Simulation summary

PBEsol on rescaled r²SCAN geometries predicts that a free-standing 0.23 nm thick (110) film of Nb in Im-3m (1 atomic layer, 300 K, current along [1-1-1]) (remark: not checked against measurements) has a ballistic conductance per width (Fermi level shifted by -0.2 eV) of 6.83 G₀/nm, a ballistic conductance per width (Fermi level shifted by -0.1 eV) of 7.11 G₀/nm, a ballistic conductance per width (Fermi level shifted by +0.1 eV) of 7.76 G₀/nm and a ballistic conductance per width (Fermi level shifted by +0.2 eV) of 7.95 G₀/nm.
r²SCAN gives a self-supporting film (orientation (111), thickness 0.51 nm) of cobalt disilicide in Fm-3m, cubic (atomic layers: 5, termination: Si on both faces, as-cut spacing to next Si layer: 1.53 Å, temperature: 300 K, transport direction: [1-21]) (remark: not checked against measurements) a ballistic conductance per width (Fermi level shifted by -0.2 eV) of 6.21 G₀/nm, a ballistic conductance per width (Fermi level shifted by -0.1 eV) of 6.11 G₀/nm, a ballistic conductance per width (Fermi level shifted by +0.1 eV) of 5.39 G₀/nm and a ballistic conductance per width (Fermi level shifted by +0.2 eV) of 5.55 G₀/nm.
PBEsol + non-self-consistent spin-orbit coupling on rescaled r²SCAN geometries predicts that a free-standing 0.39 nm thick (001) film of MoSi2 in I4/mmm (3 atomic layers, both faces Si-terminated and cut 1.29 Å above the next Mo layer, 300 K, current along [110]) (remark: not checked against measurements; the relaxation wasn't fully converged; functionals differ widely on its moments; run without spin, though it may be magnetic) has a ballistic conductance per width (Fermi level shifted by -0.2 eV) of 6.55 G₀/nm, a ballistic conductance per width (Fermi level shifted by -0.1 eV) of 6.44 G₀/nm, a ballistic conductance per width (Fermi level shifted by +0.1 eV) of 7.20 G₀/nm and a ballistic conductance per width (Fermi level shifted by +0.2 eV) of 6.10 G₀/nm.
PBEsol + non-self-consistent spin-orbit coupling on rescaled r²SCAN geometries gives a free-standing 3.11 nm thick (111) film of Ir in Fm-3m (14 atomic layers, with 7.8 O atoms/nm² adsorbed in an ordered layer on the top face, 300 K, current along [1-21]) (remark: not checked against measurements) a ballistic conductance per width (Fermi level shifted by -0.2 eV) of 55.4 G₀/nm, a ballistic conductance per width (Fermi level shifted by -0.1 eV) of 56.2 G₀/nm, a ballistic conductance per width (Fermi level shifted by +0.1 eV) of 55.2 G₀/nm and a ballistic conductance per width (Fermi level shifted by +0.2 eV) of 53.4 G₀/nm.
PBEsol on rescaled r²SCAN geometries gives a self-supporting film (orientation (111), thickness 0.74 nm) of nickel monoaluminide in Pm-3m, cubic (thickness 9 atomic layers, two Al-terminated surfaces, plus an ordered top-side F adlayer, areal density 7.1 at./nm², T = 300 K, I ∥ [10-1]) (remark: not checked against measurements) a ballistic conductance per width of 8.85 G₀/nm, a ballistic conductance per cross-sectional area of 0.922 ×10¹⁵ S/m², a ratio to the bulk's ballistic conductance per area of 0.894, a ratio to the bulk's conductivity (at the same constant relaxation time) of 0.814 and a ratio to the clean film's ballistic conductance (along the same crystal direction) of 0.913.
PBEsol on rescaled r²SCAN geometries predicts that a free-standing 1.12 nm thick (111) film of RuAl in Pm-3m (13 atomic layers, both faces Al-terminated, with 6.5 Cl atoms/nm² adsorbed in an ordered layer on the top face, 300 K, current along [1-21]) (remark: not checked against measurements) has a ballistic conductance per width of 11.8 G₀/nm, a ballistic conductance per cross-sectional area of 0.821 ×10¹⁵ S/m², a ratio to the bulk's ballistic conductance per area of 0.597, a ratio to the bulk's conductivity (at the same constant relaxation time) of 0.315 and a ratio to the clean film's ballistic conductance (along the same crystal direction) of 1.10.
PBEsol + non-self-consistent spin-orbit coupling on rescaled r²SCAN geometries gives a free-standing 0.73 nm thick (110) film of Ag in Fm-3m (5 atomic layers, 300 K, current along [001]) (remark: not checked against measurements) a ballistic conductance per width (Fermi level shifted by -0.2 eV) of 7.17 G₀/nm, a ballistic conductance per width (Fermi level shifted by -0.1 eV) of 7.35 G₀/nm, a ballistic conductance per width (Fermi level shifted by +0.1 eV) of 7.66 G₀/nm and a ballistic conductance per width (Fermi level shifted by +0.2 eV) of 7.67 G₀/nm.
RPBE on rescaled r²SCAN geometries gives a self-supporting film (orientation (100), thickness 1.02 nm) of scandium trialuminide in Pm-3m, cubic (thickness 5 atomic layers, two Al-terminated surfaces, plus an ordered top-side H adlayer, areal density 6 at./nm², T = 300 K, I ∥ [011]) (remark: not checked against measurements) a ballistic conductance per width of 7.59 G₀/nm, a ballistic conductance per cross-sectional area of 0.569 ×10¹⁵ S/m², a ratio to the bulk's ballistic conductance per area of 1.01, a ratio to the bulk's conductivity (at the same constant relaxation time) of 0.819 and a ratio to the clean film's ballistic conductance (along the same crystal direction) of 1.05.
PBEsol on rescaled r²SCAN geometries gives a self-supporting film (orientation (100), thickness 3.1 nm) of gold in Fm-3m, cubic (at 300 K, for charge transport in the [011] direction in a slab of 15 atomic planes) (remark: not checked against measurements) a ballistic conductance per width (Fermi level shifted by -0.2 eV) of 34.5 G₀/nm, a ballistic conductance per width (Fermi level shifted by -0.1 eV) of 34.5 G₀/nm, a ballistic conductance per width (Fermi level shifted by +0.1 eV) of 35.4 G₀/nm and a ballistic conductance per width (Fermi level shifted by +0.2 eV) of 36.2 G₀/nm.
PBEsol on rescaled r²SCAN geometries gives a free-standing 1.17 nm thick (10-10) film of Ru in P63/mmc (10 atomic layers, both faces Ru-terminated and cut 0.78 Å above the next layer, with 8.7 N atoms/nm² adsorbed in an ordered layer on the top face, 300 K, current along [0001]) (remark: not checked against measurements; functionals differ widely on its moments) a ballistic conductance per width of 13.6 G₀/nm, a ballistic conductance per cross-sectional area of 0.902 ×10¹⁵ S/m², a ratio to the bulk's ballistic conductance per area of 0.533, a ratio to the bulk's conductivity (at the same constant relaxation time) of 0.258, a share of the ballistic conductance in the majority spin channel of 53 % and a ratio to the clean film's ballistic conductance (along the same crystal direction) of 0.789.
PBEsol on rescaled r²SCAN geometries predicts that a free-standing 0.84 nm thick (001) film of NiSi in Pnma (12 atomic layers, both faces Si-terminated and cut 0.59 Å above the next Ni layer, with 5.9 N atoms/nm² adsorbed in an ordered layer on the top face, 300 K, current along [100]) (remark: not checked against measurements) has a ballistic conductance per width of 4.74 G₀/nm, a ballistic conductance per cross-sectional area of 0.440 ×10¹⁵ S/m², a ratio to the bulk's ballistic conductance per area of 0.673 and a ratio to the bulk's conductivity (at the same constant relaxation time) of 0.317.
PBEsol + non-self-consistent spin-orbit coupling on rescaled r²SCAN geometries gives a self-supporting film (orientation (100), thickness 0.95 nm) of metallic rhodium in Fm-3m, cubic (at 300 K, for charge transport in the [011] direction in a slab of 5 atomic planes) (remark: not checked against measurements) a ballistic conductance per width (Fermi level shifted by -0.2 eV) of 22.4 G₀/nm, a ballistic conductance per width (Fermi level shifted by -0.1 eV) of 21.5 G₀/nm, a ballistic conductance per width (Fermi level shifted by +0.1 eV) of 21.2 G₀/nm and a ballistic conductance per width (Fermi level shifted by +0.2 eV) of 21.1 G₀/nm.